First-principles data

amorphous Si83Y12La5 oxynitride with 28% N by r²SCAN (remark: a learned potential made the glass) => formation energy E_f -2.443 eV/atom
melt-quenched amorphous Si₀.₉₄Ta₀.₀₆O₂.₀₃ by r²SCAN (remark: a learned potential made the glass) => formation energy E_f -2.911 eV/atom
melt-quenched amorphous SiO2-MgO-Ta2O5 (molar ratio 81:16.4:2.6) by r²SCAN (remark: a learned potential made the glass) => formation energy E_f -2.906 eV/atom
melt-quenched amorphous Ge₀.₃₃Te₀.₆₇ by r2SCAN+D3 (remark: a learned potential made the glass) => formation energy E_f 0.052 eV/atom
melt-quenched amorphous Si₀.₇₇Mg₀.₁₃Al₀.₁O₁.₈₂ by r²SCAN (remark: a learned potential made the glass) => formation energy E_f -2.924 eV/atom
amorphous Mg64Si36 oxide by r²SCAN (remark: a learned potential made the glass) => formation energy E_f -2.923 eV/atom
melt-quenched amorphous Ge₀.₀₈Sb₀.₁₁Te₀.₆₉₇Se₀.₁₁₃ by r2SCAN+D3 (remark: a learned potential made the glass) => formation energy E_f 0.029 eV/atom
melt-quenched amorphous Ge₀.₃₆Si₀.₁₄Te₀.₅ by r2SCAN+D3 (remark: a learned potential made the glass) => formation energy E_f 0.065 eV/atom
melt-quenched amorphous Si₀.₈₂Mg₀.₁₈O₁.₈₂ by r²SCAN (remark: a learned potential made the glass) => formation energy E_f -2.902 eV/atom
melt-quenched amorphous Ge₀.₀₉As₀.₄₈Se₀.₄₃ by r2SCAN+D3 (remark: a learned potential made the glass) => formation energy E_f -0.021 eV/atom
melt-quenched amorphous Ge₀.₂₂S₀.₇₈ by r2SCAN+D3 (remark: a learned potential made the glass) => formation energy E_f -0.171 eV/atom
melt-quenched amorphous magnesium silicon oxynitride (Si/(Mg+Si) = 0.45, N/(N+O) = 0.22) by r²SCAN (remark: a learned potential made the glass) => formation energy E_f -2.486 eV/atom